crystal; system; functional; remark; energy required to break the bond at T = 0 K [eV]
gas-phase dissociation GeMe(NH2) → GeMe + NH2; -; B2GP-PLYP-D3(BJ)//ωB97X-D3(BJ); not checked against measurements; 3.77
W(NH₂)₃ → W(NH₂)₂ + NH₂ (gas phase); -; B2GP-PLYP-D3(BJ)//ωB97X-D3(BJ); "not checked against measurements; a ground state's spin is unsure"; 4.20
gas-phase dissociation MeSH → SMe + H; parent molecule: methanethiol; CCSD(T)//ωB97X-D3(BJ); not checked against measurements; 3.66
gas-phase dissociation SnH(NMe2) → Sn(NMe2) + H; -; r2SCAN-D4//ωB97X-D3(BJ); not checked against measurements; 2.65
gas-phase bond fission of MoFCl₄ yielding MoCl₄ + F; -; PBE0-D3(BJ)//ωB97X-D3(BJ); not checked against measurements; 3.23
the gas-phase dissociation W(CO)(PH3) → W(CO) + PH3; -; CCSD(T)//ωB97X-D3(BJ); "not checked against measurements; a ground state's spin is unsure"; 1.45
the gas-phase dissociation B(OH2) → B + H2O; -; ωB97M-V//ωB97X-D3(BJ); "not checked against measurements; the neutral has a lower form"; 0.23
gas-phase bond fission of PbOF yielding PbF + O; -; PBE0-D3(BJ)//ωB97X-D3(BJ); not checked against measurements; 2.70
the gas-phase dissociation CFI3 → CI3 + F; -; B2GP-PLYP-D3(BJ)//ωB97X-D3(BJ); not checked against measurements; 4.12
gas-phase dissociation Si2 → Si + Si; parent molecule: disilicon; PBE0-D3(BJ)//ωB97X-D3(BJ); not checked against measurements; 3.34
the gas-phase dissociation SCl3 → SCl2 + Cl; -; PBE0-D3(BJ)//ωB97X-D3(BJ); not checked against measurements; 0.96
gas-phase bond fission of SF₂ yielding SF + F; -; r2SCAN-D4//ωB97X-D3(BJ); not checked against measurements; 3.81
gas-phase bond fission of In(O)H yielding InO + H; -; CCSD(T)//ωB97X-D3(BJ); not checked against measurements; 2.59
the gas-phase dissociation ZnCl → Zn + Cl; -; CCSD(T)//ωB97X-D3(BJ); not checked against measurements; 2.11
the gas-phase dissociation W(CO)3(N2) → W(CO)3 + N2; -; PBE0-D3(BJ)//ωB97X-D3(BJ); not checked against measurements; 1.14
gas-phase dissociation ZnMe(NHMe) → Zn(NHMe) + CH3; -; PBE0-D3(BJ)//ωB97X-D3(BJ); not checked against measurements; 3.14
the gas-phase dissociation Si(CH2Ph)F3 → SiF3 + CH2Ph; -; r2SCAN-D4//ωB97X-D3(BJ); not checked against measurements; 3.41
gas-phase dissociation Si(NMe2)(OEt) → Si(NMe2) + OEt; -; B2GP-PLYP-D3(BJ)//ωB97X-D3(BJ); "not checked against measurements; a structure keeps a stray imaginary mode"; 4.56
gas-phase bond fission of WO₂Cl yielding WO₂ + Cl; -; CCSD(T)//ωB97X-D3(BJ); "not checked against measurements; some of this molecule's thresholds have a large triples correction"; 4.76
gas-phase dissociation GeMeF3 → GeMeF2 + F; -; r2SCAN-D4//ωB97X-D3(BJ); not checked against measurements; 5.43
the gas-phase dissociation TiCl(NH2)3 → TiCl(NH2)2 + NH2; -; B2GP-PLYP-D3(BJ)//ωB97X-D3(BJ); not checked against measurements; 3.66
gas-phase bond fission of RuHCl yielding RuCl + H; -; CCSD(T)//ωB97X-D3(BJ); "not checked against measurements; a ground state's spin is unsure"; 2.52
gas-phase bond fission of MoBr₂(CO)₄ yielding MoBr(CO)₄ + Br; -; B2GP-PLYP-D3(BJ)//ωB97X-D3(BJ); not checked against measurements; 2.48
gas-phase dissociation GeMeI → GeMe + I; -; ωB97M-V//ωB97X-D3(BJ); not checked against measurements; 2.79
gas-phase dissociation Ni(vtms)(CO)2 → Ni(CO)2 + SiMe3(vinyl); vtms: vinyltrimethylsilane; B2GP-PLYP-D3(BJ)//ωB97X-D3(BJ); not checked against measurements; 1.75
the gas-phase dissociation CF3OCHF2 → CF3O + CHF2; parent molecule: difluoromethyl trifluoromethyl ether; ωB97M-V//ωB97X-D3(BJ); not checked against measurements; 4.51
gas-phase dissociation InH2(hmds) → InH(hmds) + H; hmds: bis(trimethylsilyl)amido; PBE0-D3(BJ)//ωB97X-D3(BJ); not checked against measurements; 2.83
gas-phase bond fission of CClBr₃ yielding CBr₃ + Cl; -; B2GP-PLYP-D3(BJ)//ωB97X-D3(BJ); not checked against measurements; 2.84
gas-phase dissociation MoCp(OH)2 → MoCp(OH) + OH; -; PBE0-D3(BJ)//ωB97X-D3(BJ); "not checked against measurements; a ground state's spin is unsure"; 3.57
the gas-phase dissociation BCl2(NSi2H6) → BCl2 + NSi2H6; -; PBE0-D3(BJ)//ωB97X-D3(BJ); not checked against measurements; 5.66
gas-phase bond fission of GaBr₃(CO) yielding GaBr₂(CO) + Br; -; CCSD(T)//ωB97X-D3(BJ); not checked against measurements; 3.64
gas-phase bond fission of CoF₂Cl yielding CoFCl + F; -; PBE0-D3(BJ)//ωB97X-D3(BJ); not checked against measurements; 3.00